Computed values

Zn2Cd2TeSe3 (space group C2) by strained cells' stresses (r2SCAN+rVV10) -> longitudinal modulus used as AMSET input 84 GPa
ZrPbO4 (space group I41/a) by strained cells' stresses (r2SCAN) -> longitudinal modulus used as AMSET input 228 GPa
Zn2HgMg2Se5 (space group Cmc21), temperature: 600, bands: hse06, carriers: holes, doping: 19 by strained cells' stresses (r2SCAN+rVV10) -> longitudinal modulus used as AMSET input 83 GPa
Ga5CuTe8 (space group P-42m), temperature: 600, bands: hse06, carriers: holes, doping: 19 by strained cells' stresses (r2SCAN+rVV10) -> longitudinal modulus used as AMSET input 70 GPa
SnBeAg2S4 (space group I-42m) by strained cells' stresses (r2SCAN) -> longitudinal modulus used as AMSET input 96 GPa
SnCs2F6 (space group P-3m1) by strained cells' stresses (r2SCAN) -> longitudinal modulus used as AMSET input 41 GPa
Zn2CdMgTe4 (space group I-4), temperature: 900, bands: hse06, carriers: electrons, doping: 19 by strained cells' stresses (r2SCAN+rVV10) -> longitudinal modulus used as AMSET input 70 GPa
AlAgTe2 (space group I-42d) by strained cells' stresses (r2SCAN+rVV10) -> longitudinal modulus used as AMSET input 73 GPa